Simulation summary

formula & symmetry & functional & result \\
\hline
cubic PRuTa & F-43m, #216 & LAK & electron effective mass 0.31 m_e \\
hexagonal AuInTi & P63/mmc, #194 & PET-OMat-S (machine-learned potential) & bulk modulus 103 GPa \\
Nb2W3C2N3 & P-6m2 & MACE-MPA-0 (machine-learned potential) & formation energy -0.33 eV/atom \\
monoclinic As3Cu2Mg2PY2 & Cm, #8 & GGA-PBEsol & formation energy -0.85 eV/atom \\